We ran HSE06 at r2SCAN's lattice on a defect pair of oxygen incorporated on the phosphorus sublattice and the hydrogen interstitial in gallium(III) phosphide (charge +2, Cs symmetry, local vibrational mode: the highest of 4, mainly a stretch of O-H) and found that its harmonic wavenumber (64-site cell, one k-point) is 3669 cm-1.

When a loss peak (mostly the antisymmetric deformation of CH3 bonded to Al) in the infrared difference spectrum (after less before, reacting groups only, field normal to the surface, 20 cm-1 line width) of the step AlMe2* → AlMe* + Me* (earlier: AlMe3 monomer dissociates at its bond to Me) on bare amorphous InGaZnO4 (in-plane cell area of 1.2 nm²) is calculated with r2SCAN+rVV10 (remark: such values missed their lab check in r2SCAN+rVV10; one small patch, and a learned potential made the glass; the product may have lower forms), the harmonic wavenumber is 1442 cm-1.